Calculated properties

## MgZrAg(100) surface [No. 129], 11.5 Å thick layer
r2SCAN results
surface formation energy: 1.42 J/m^2